DFT results

Calculations on CO/η2-CuAl(001) (Al/Cu-terminated, b < c < a setting) (in-plane cell area 1.23 nm²) with rev-vdW-DF2 yield a work function (0.8 per nm²) of 4.16 eV, a mean Bader charge per adsorbate (0.8 per nm²) of -0.43 e, a work function (4.1 per nm²) of 4.44 eV, a mean Bader charge per adsorbate (4.1 per nm²) of -0.35 e, a work function (5.7 per nm²) of 4.46 eV and a mean Bader charge per adsorbate (5.7 per nm²) of -0.35 e. Calculations on the etch step *Ta + *OH + HF(g) → *Ta-F + H2O(g) (HF turning OH into H2O) on amorphous Ta2O5 with 4.7 OH per nm² (at a site with one Ta that starts bonded to O at 1.90, O at 1.90, O at 1.90, O at 2.04, O at 2.09 and O at 2.10 Å, 1.27 nm² cell) with r2SCAN+rVV10 (remark: not checked against measurements; one patch of a glass that a learned potential made; other bonds change too; the surface is metastable, as it has a lower form) yield an adsorption energy before reaction (negative if bound) of -1.05 eV. Calculations on the aqueous cleavage of the Si-O bond of Si((CH2)3NH2)(OH)2-OSiH3 (a cluster model of a low-k film or a silane's monolayer) by H3PO4 (3 further explicit waters, etchant at 1 mol/L, associative path) with LC-ωPBE-D3(BJ)/SMD//B3LYP-D4 (remark: this method missed its lab check; the change with temperature is unreliable) yield a log10 of the Eyring rate per bond in s⁻¹ (80 °C, 1 mol/L of etchant) of 5.6 and a log10 of the Eyring rate per bond in s⁻¹ (160 °C, 1 mol/L of etchant) of 5.9. Calculations on a surface Hf atom (bonded to 6 O, and to Br of the adsorbate; 1.8 Å below the adsorbate-free surface's top heavy atom) beside the adsorbed product of the step O-HfBr3* + H2O → O-HfBr2(OH)* + HBr (earlier: HfBr4 binds at O-H and loses Br as HBr) on HfO2(-111) (monoclinic, hydroxylated, 2.3 terminal OH nm⁻² + 2.3 bridging OH nm⁻²) (θ = 0.76 nm⁻²) with r2SCAN ΔSCF on r2SCAN+rVV10 geometries (remark: its lab check passed, but had no case like this; its calibration, in a metal, may not carry over; the product may have lower forms; less sure for a transition metal in a compound) yield a core-level Hf 4f7/2 binding energy (from the vacuum level of the adsorbate-free surface, calibrated to one measured line) of 21.45 eV. With r2SCAN+rVV10, we obtain for an Au adatom on Al(110) (remark: this method missed its lab check on barriers) a hopping diffusion barrier in the easiest direction of 0.687 eV, a hopping diffusion barrier in the second easiest direction of 1.041 eV and a barrier for exchange with a surface atom of 0.466 eV. Calculations on an ordered monolayer of the sulfonic acid C8H18O3S (R-SO3H → RSO3* + ½ H2, R = octyl) on (110) face of bare tantalum with optB88-vdW on rev-vdW-DF2 geometries (remark: this kind of calculation missed its lab check) yield a packing density with the lowest energy per molecule (out of 3.72, 4.35 and 5.21) of 4.35 molecules/nm². With LAK on r2SCAN geometries, we obtain for an In atom (bonded to 5 O; 3.53 Å from the defect) at interstitial H (charge -1; as H on metal; nearest metals In at 1.9 Å, In at 2.0 Å, Ga at 3.2 Å, Ga at 3.2 Å and In at 3.5 Å) in amorphous In-Ga oxide (In:Ga = 1:2) (remark: such values missed their lab check, which had only other elements; a learned potential made the glass; usually not the lowest form at this charge; includes a lasting rearrangement of the glass; the sign means little, as η is near 1) a quadrupole coupling C_Q of ¹¹⁵In of -281 MHz. With DFT-r2SCAN, we obtain for Sb on Mo's site in Mo (space group Im-3m) a Bader charge of Sb of -0.49 e, a magnetic moment of Sb of 0 μB, a relaxation volume of 3.6 Å³ and a shortest Sb-Mo distance of 2.79 Å. With DFT-r2SCAN, we obtain for a carbon dopant on an oxygen site in bixbyite In2O3 (net magnetization 0 μB (q = +6), 1 μB (q = +5)) (remark: it has rearranged away from the named sites; one charge is never the lowest (negative U); an unsure charge correction; from an extrapolated curve; such barriers missed their lab check, and real ones can be far lower) a Marcus capture barrier (electron capture at charge +6) of 0.25 eV. Calculations on a Si vacancy near the interface in a HfO2/SiO2/Si(110) stack (Si side of interface 1 (upper Si(110) face adjoining SiO2), depth 2.8 Å, site with 4 Si neighbors) with DFT-HSE06 (remark: one site in one model; one charge is only metastable; includes a wider rearrangement of the stack; not converged with the cell's size; this method missed its lab check) yield a transition level above valence band of Si (+2/0) of -0.13 eV, a transition level below conduction band of Si (+2/0) of 1.25 eV, a transition level above valence band of amorphous SiO2 (+2/0) of 3.42 eV, a transition level below conduction band of amorphous SiO2 (+2/0) of 4.05 eV, a transition level above valence band of amorphous HfO2 (+2/0) of 2.73 eV and a transition level below conduction band of amorphous HfO2 (+2/0) of 2.82 eV. With r2SCAN+rVV10, we obtain for planar-constrained hexagonal h-GaN with 8.33% of the cations replaced by Ca and 8.33% by Si (film constrained in plane to the (0001) net of the wurtzite phase, equibiaxial strain 0%, alloy modeled by one Ga40Ca4Si4N48 SQS) a mean Bader charge of Ga of 1.68 e, a mean Bader charge of Ca of 1.39 e, a mean Bader charge of Si of 3.12 e and a mean Bader charge of N of -1.77 e. With r2SCAN + T-matrix and Boltzmann transport, we obtain for an yttrium dopant on a silicon site in 3C-SiC (1 × 10²⁰ cm⁻³ neutral defects, each with 1 unpaired spin) (remark: this method missed its lab check; leaves out scattering by the defect's spin or reorientation; may not be converged in the phonon mesh) a lattice thermal conductivity at 300 K (free paths limited by boundaries to 20 nm) of 29.7 W/(m K), a lattice thermal conductivity at 300 K (free paths limited by boundaries to 100 nm) of 62.8 W/(m K) and a lattice thermal conductivity at 300 K (free paths limited by boundaries to 1000 nm) of 95.1 W/(m K). Calculations on a Ga atom (neighbours O at 1.83, 1.84 and 1.85 Å; H at 1.52 Å; nearest metal Ga at 2.97 Å; 1.52 Å from the defect) at an O vacancy with one H 3.1 Å away (charge -1; as H on metal; the missing O was bonded to 1 In, 2 Ga and 1 Zn; the metals nearest to the vacant site are Zn at 1.6 Å, In at 2.0 Å, Ga at 2.3 Å, In at 3.2 Å and Ga at 3.4 Å) in amorphous InGaZnO4 of low density (5.24 g/cm³) with DFT-r2SCAN (remark: not checked against measurements; a learned potential made the glass; it may ionize in a larger cell; metals trap two of the electrons, and in HSE06 such forms are almost never as stable as charge +1; without the cell's charged background, about 0.2 eV higher per unit of positive charge; with the core hole its sign may differ) yield an initial-state Ga 1s binding-energy shift (relative to its element's mean in the defect-free film) of -0.26 eV and an initial-state Ga 1s binding-energy shift (relative to the same atom without the defect) of -0.35 eV. With DD-PBE0 on HSE06 geometries, we obtain for F on O's site next to Y on Hf's site in HfSiO4 (space group I41/amd) (charge +1, spin 1/2, about Cs symmetry, nucleus: O with 1 Si at 1.63 Å and 2 Hf at 2.13 to 2.25 Å, 2.72 Å from the atom with the most spin, mean of 2 alike) an isotropic ¹⁷O hyperfine coupling a of -4.57 MHz, an axial ¹⁷O hyperfine coupling b (A∥ = a + 2b) of -6.23 MHz, a quadrupole coupling eQVzz/h of ¹⁷O of -2.52 MHz and a net spin on the atom (in its Voronoi cell) of 0.034 electrons. Calculations on a 4-atom Pt cluster on bare TiC(100) (lowest form found, unreacted with the surface) with RPBE (remark: the same calculation in r2SCAN+rVV10 missed its lab check) yield a binding energy per atom against isolated adatoms (positive if bound) of 0.41 eV, an energy to detach one atom as an isolated adatom of 0.54 eV, an energy per atom relative to the bulk metal of 0.48 eV, a binding energy per atom against free atoms (positive if bound) of 4.35 eV and an energy to split into adsorbed clusters of 2 and 2 atoms of 0.79 eV. Calculations on a regular Si-O bond near the interface of Si4O5N2 on Si(001) (1.4 Å into the amorphous Si4O5N2 from interface 1, total charge 0, reaction: among the atoms of Si-O + H2, a step that breaks H-H and forms Si-H and O-H) with r2SCAN+rVV10 (remark: one path at one site in one model; not checked against measurements) yield an energy of the initial state relative to the neutral site alone and H2 in the gas of -0.13 eV. Calculations on a complex of substitutional sulfur and substitutional magnesium in cubic diamond (C) (charge -1, spin 1/2, about Cs symmetry, nucleus: C with 4 C at 1.47 to 1.57 Å, 2.89 Å from the atom with the most spin, mean of 2 alike) with DD-PBE0 on HSE06 geometries (remark: this charge is never the stable one; probably depends on the cell's size) yield an isotropic ¹³C hyperfine coupling a of 31.9 MHz, an axial ¹³C hyperfine coupling b (A∥ = a + 2b) of 0.53 MHz and a net spin on the atom (in its Voronoi cell) of 0.007 electrons. With rev-vdW-DF2, we obtain for the reaction H2* → 2 H* on Al-terminated θ-CuAl2(001) precovered with 21.9 H per nm² (in-plane cell area 1.46 nm²) (remark: not checked against measurements; a stray imaginary mode, so a lower structure may lie near; the surface itself rearranges) a reaction energy (each species adsorbed separately) of 0.62 eV. With DFT-r2SCAN, we obtain for cubic Cu (space group Fm-3m, no. 225) (fully relaxed (111)[1-10] shear deformation) a stiffness of the softest long-wavelength acoustic wave (at 10.5% shear strain) of 10.0 GPa. With ωB97M-V//ωB97X-D3(BJ), we obtain for the gas-phase dissociative electron attachment e⁻ + Ni(OH)(iPr-amd) → Ni(iPr-amd)⁻ (rearranged) + OH (iPr-amd: N,N'-diisopropylacetamidinato) (remark: not checked against measurements; spin-contaminated; lacks the spin-orbit correction) a thermochemical threshold energy at 0 K of 3.43 eV. With RPBE, we obtain for a single zinc adatom on a bare NiAl(110) surface (not reacted with the substrate) (remark: the same calculation in r2SCAN+rVV10 missed its lab check) a binding energy against the free atom (positive if bound) of 0.67 eV. Calculations on a complex of interstitial hydrogen and a scandium dopant on a zirconium site in m-ZrO2 (charge 0, atom: O with 1 H at 0.99 Å, 1 Sc at 2.19 Å, 2 Zr at 2.19 to 2.27 Å and 1 O at 2.60 Å, 1.0 Å from the defect) with PBEsol ΔSCF on r2SCAN geometries (remark: such values missed their lab check) yield a core-level O 1s binding-energy shift (relative to the same site in the perfect crystal) of 1.70 eV and a core-level O 1s binding-energy shift (relative to the mean over O's sites in the perfect crystal) of 1.48 eV. Calculations on a Zn atom (bonded to 4 O; 3.65 Å from the defect) (the lower in coupling of 2 such) at an O vacancy (charge +2; the missing O was bonded to 1 In and 3 Zn; nearest metals Zn at 1.9 Å, Zn at 2.3 Å, Zn at 2.4 Å, In at 2.5 Å and In at 3.3 Å) in amorphous In-Zn oxide (In:Zn = 2:1) with DFT-r2SCAN (remark: such values missed their lab check; a learned potential made the glass; the sign means little, as η is near 1) yield a quadrupole coupling C_Q of ⁶⁷Zn of 14.2 MHz and a field-gradient asymmetry η of 0.95. Calculations on an O atom (neighbours Zn at 1.89 Å (which has 3 O), Zn at 1.91 Å (3 O), Zn at 1.95 Å (4 O), Zn at 2.13 Å (4 O); 2.73 Å from the defect) at an O vacancy (charge +2; the missing O was bonded to 1 Ga and 2 Zn; nearest metals Ga at 2.3 Å, Zn at 2.4 Å, Zn at 2.9 Å, Ga at 2.9 Å and Ga at 3.1 Å) in amorphous Ga-Zn mixed oxide with a molar Ga-to-Zn ratio of 1:1 (1 eV broadening applied, energy calibrant: measured ZnO peak) with r2SCAN with a full core hole (remark: not checked against measurements; a learned potential made the glass) yield a peak cross-section of the O K-edge absorption (1st of 2 peaks) of 0.86 Mb and a peak cross-section of the O K-edge absorption (2nd of 2 peaks) of 1.01 Mb.